{"compound": "SiO2(101) (α-cristobalite, 4.9 single silanols/nm²)", "system": "band of the bend of CH bonded to two C and Ru (the 7th highest in wavenumber of 8 such; one mode per cell) at the reacting site after the step Ru(chd)(CO)3 → Ru(chd)(CO)2* + CO (chd = 1,3-cyclohexadiene), simulation cell of 1.6 nm²", "method": "rev-vdW-DF2", "remark": "such values missed their lab check in r2SCAN+rVV10; the product may have lower forms", "harmonic wavenumber [cm-1]": 897}
{"compound": "gas-phase abstraction Cu(hfac)(cod) + OH → Cu(cyclo[CH2CH2CHCHCH2CHCHCH])(hfac) + H2O", "system": "cod: 1,5-cyclooctadiene, hfac: hexafluoroacetylacetonate", "method": "transition-state theory with Eckart tunneling on r²SCAN-D4//ωB97X-D3(BJ)", "remark": "not checked against measurements; overstated, as the saddle lies below the reactants", "log10 of the rate constant in cm³ molecule⁻¹ s⁻¹ (100 °C, high-pressure limit)": -9.3, "log10 of the rate constant in cm³ molecule⁻¹ s⁻¹ (200 °C, high-pressure limit)": -9.2, "log10 of the rate constant in cm³ molecule⁻¹ s⁻¹ (300 °C, high-pressure limit)": -9.2, "log10 of the rate constant in cm³ molecule⁻¹ s⁻¹ (400 °C, high-pressure limit)": -9.2}
{"compound": "cubic diamond (carbon)", "system": "substitutional S adjacent to a H interstitial (S(C)–H(i)), charge +1, C3v symmetry, local vibrational mode: the 2nd highest of 2, a bend or wag of H across its bond to S, 2-fold degenerate", "method": "HSE06 at r²SCAN's lattice", "harmonic wavenumber [cm-1]": 1999}
{"compound": "hydroxylated anatase TiO2 (001) facet with 4.7 singly coordinated OH groups per nm²", "system": "surface O atom (bonded to Ti; accepting 2 H bonds from O; 0.2 Å below the adsorbate-free surface's top heavy atom) beside reacted 1,3-dimethylimidazol-2-ylidene (turned into C5H9N2 (with H from the slab, with no bond to the surface)), coverage = 0.78/nm2", "method": "r²SCAN+rVV10", "remark": "the real surface's full reconstruction is left out; other products may be lower", "bond length O-Ti [Å]": 1.70, "shortest hydrogen-bond length from H to its acceptor (accepted from O) [Å]": 1.56}